Computed values

Calculations on Hg2WMoF6 (Fm-3m) with DFT (PBE) yield a density of 8.53 g/cc, an E_compound − E_competing phases of 525 meV per atom and a crystal binding energy relative to isolated atoms of 3.58 eV/atom.

Calculations on LuAcCl6 (P-6) with r²SCAN+rVV10 yield a density of 5.00 g/cc, an E_compound − E_competing phases of 70 meV per atom and a crystal binding energy relative to isolated atoms of 4.76 eV/atom.

With an optimally tuned hybrid (PBE-based), we obtain for cotunnite-type SrH2 (Pnma) an optimally tuned short-range exact-exchange fraction of 37.4 % and a Wannier spread Ω of the orbital used for tuning of 1.84 Å².

With r²SCAN+U, we obtain for monoclinic As1 Ni3 O6 (P2/m) an average volume per atom of 10.6 Å^3/atom.

With r2SCAN meta-GGA, we obtain for Ta2Os5IrB (P4/nmm) a magnetic moment of 0.00 Bohr magnetons per atom.

With r²SCAN+rVV10, we obtain for tetragonal ordered In0.5Al0.5Br2 (I41/a) a magnetic moment of 0.00 Bohr magnetons per atom.

With r2SCAN meta-GGA, we obtain for cubic Li1 Mg1 Na1 Si1 (F-43m) a formation enthalpy of -0.14 eV/atom.

Calculations on cubic Ir1 Mg1 Pr1 Sn1 (F-43m) with r2SCAN meta-GGA yield an average volume per atom of 20.6 Å^3/atom.

With r²SCAN+rVV10, we obtain for inverse perovskite Sc3InC a bulk modulus K of 106 GPa.

Calculations on trigonal Be1 O2 Pb1 (P3121) with r²SCANh yield a calculated smallest direct band-gap energy E_g,dir of 2.87 eV and a density of 8.35 g/cc.

With diffusion Monte Carlo on cohesion (with LDA's fixed nodes), we obtain for orthorhombic Ca1 Li1 N1 (Pnma) a diffusion Monte Carlo cohesive energy of 3.49 eV/atom.

Calculations on tetragonal Cu1 Ni1 O2 (P4/mmm) with r²SCAN+U yield a density of 6.99 g/cc, an E_compound − E_competing phases of 95 meV per atom and a total DOS at the Fermi energy of 0.35 per eV per atom.

Calculations on PNH3Cl3 (Cm) with r2SCAN meta-GGA yield a magnetic moment of 0.00 Bohr magnetons per atom.

With r²SCAN+rVV10, we obtain for rhombohedral I2 Mn1 Ni1 (R3m) a formation enthalpy of -0.32 eV/atom.

Calculations on triclinic Cl6 Gd1 Na1 Pb1 (P-1) with r2SCAN meta-GGA yield a formation enthalpy of -2.08 eV/atom.

Calculations on orthorhombic Cu1 S2 Tm1 (Pnma) with r2SCAN meta-GGA (remark: 4f moments left out) yield a magnetic moment of 0.00 Bohr magnetons per atom.

With r²SCAN+U+rVV10, we obtain for tetragonal Mn1 O6 Sb1 Sr2 (I4/m) a density of 6.01 g/cc and an E_compound − E_competing phases of -31 meV per atom.

Calculations on K5V10O4F17 (P1) with r²SCAN+U yield a calculated E_g of 1.08 eV.

Calculations on tetragonal Al1 B1 Ca1 O4 (I-4) with HSE06 hybrid DFT yield a formation enthalpy of -2.85 eV/atom.

With HSE06 hybrid DFT, we obtain for rhombohedral In1 O3 Sc1 (R-3) a calculated smallest direct band-gap energy E_g,dir of 5.09 eV.

With r2SCAN meta-GGA, we obtain for tetragonal N4 Th1 U3 (P4/mmm) a density of 13.42 g/cc, an E_compound − E_competing phases of 41 meV per atom, a crystal binding energy relative to isolated atoms of 6.71 eV/atom and a total DOS at the Fermi energy of 0.61 per eV per atom.

With r²SCAN+rVV10, we obtain for tetragonal Eu2 Fe1 O4 (I4/mmm) a magnetic moment of 1.24 Bohr magnetons per atom.

Calculations on MgF2·5H2O (C2/c) with r²SCAN+D3 yield a density of 1.86 g/cc and an E_compound − E_competing phases of 25 meV per atom.

With r²SCAN+rVV10, we obtain for vacancy-ordered double perovskite Rb2PdBr6 (Fm-3m) a density of 4.57 g/cc and an E_compound − E_competing phases of -81 meV per atom.